Within r2SCAN+rVV10, C₈H₁₂BiCu₂I₅N₄ (space group P-1) is found to have a distance to the next valence band of 0.01 eV.

ZnS₂O₆Cl₂ (space group P-3) was studied in r2SCAN+rVV10, where its distance to the next valence band equals 0.00 eV.

SrSnAs₂O₈ (space group P-3) was studied in r2SCAN meta-GGA, where its distance to the next valence band equals 0.00 eV.

Ba₅Sb₂O₁₁ (space group C2/c) was studied in r2SCAN meta-GGA, where its distance to the next valence band equals 0.00 eV.

Within r2SCAN+rVV10, Zr₆CI₁₄ (space group Cmce) is found to have a distance to the next valence band of 0.04 eV.

Within r2SCAN+rVV10, C₁₅H₇F₃N₂OS (space group P-1) is found to have a distance to the next valence band of 0.00 eV.

Within r2SCAN+rVV10, HfRb₂As₂S₆ (space group P-3) is found to have a distance to the next valence band of 0.12 eV.

Within r2SCAN meta-GGA, SnP4O12 (space group C2/c) is found to have a distance to the next valence band of 0.00 eV.

Sn₂Mg₆Ge (space group Immm) was studied in r2SCAN meta-GGA, where its distance to the next valence band equals 0.01 eV.

ZnLiNa₂Br₅ (space group Cmc2₁) was studied in r2SCAN+rVV10, where its distance to the next valence band equals 0.00 eV.

Cs₂Al₂O₉As₂ (space group P-1) was studied in r2SCAN meta-GGA, where its distance to the next valence band equals 0.01 eV.

Within r2SCAN+rVV10, NaAgAl2Te4 (space group I-4) is found to have a distance to the next valence band of 0.21 eV.

Within r2SCAN+rVV10, MgNa₃K₃Cl₈ (space group R-3m) is found to have a distance to the next valence band of 0.00 eV.

Cu₂Ba₂SeSF₂ (space group P4mm) was studied in r2SCAN meta-GGA, where its distance to the next valence band equals 0.00 eV.

Within r2SCAN meta-GGA, Rb₂Zn(H₂P₂O₇)₂·2H₂O (space group P-1) is found to have a distance to the next valence band of 0.02 eV.

Within r2SCAN meta-GGA, Al₅La₃S₁₂ (space group Ia-3d) is found to have a distance to the next valence band of 0.00 eV.

Within r2SCAN meta-GGA, Pb₃O₅ (space group Cmce) is found to have a distance to the next valence band of 0.00 eV.

Within r2SCAN meta-GGA, GaBa₃O₄F (space group I4/mcm) is found to have a distance to the next valence band of 0.00 eV.

Within r2SCAN+rVV10, InSrLiAs₂ (space group C2/m) is found to have a distance to the next valence band of 0.24 eV.

CuCaSbTe₃ (space group P2₁/m) was studied in r2SCAN+rVV10, where its distance to the next valence band equals 0.25 eV.

Within r2SCAN+rVV10, Cd₃HgSe₄ (space group P-43m) is found to have a distance to the next valence band of 0.00 eV.

Within r2SCAN meta-GGA, Cu₃PSe₄ (space group Pmn2₁) is found to have a distance to the next valence band of 0.01 eV.

Within r2SCAN meta-GGA, CuCaRbH₄ (space group P2₁/m) is found to have a distance to the next valence band of 0.13 eV.

Cs₂U₂O₁₆Se₃ (space group P-42₁m) was studied in r2SCAN meta-GGA, where its distance to the next valence band equals 0.00 eV.

Within r2SCAN+rVV10, VK₂SeS₂ (space group P-1) is found to have a distance to the next valence band of 1.06 eV.

InAgS₂ (space group R3m) was studied in r2SCAN meta-GGA, where its distance to the next valence band equals 0.00 eV.

C₁₃H₁₁NO (space group P-1) was studied in r2SCAN+rVV10, where its distance to the next valence band equals 0.03 eV.

Rb₂CsAsF₆ (space group P2₁/c) was studied in r2SCAN meta-GGA, where its distance to the next valence band equals 0.00 eV.

AlCs₃O₃ (space group P2₁/c) was studied in r2SCAN meta-GGA, where its distance to the next valence band equals 0.00 eV.

BaCaTe2 (space group P63/mmc) was studied in r2SCAN+rVV10, where its distance to the next valence band equals 0.31 eV.

Within r2SCAN meta-GGA, Pb₂MgB₂O₆ (space group C2/m) is found to have a distance to the next valence band of 0.25 eV.

Pb₃SrBr₈ (space group R-3m) was studied in r2SCAN+rVV10, where its distance to the next valence band equals 0.09 eV.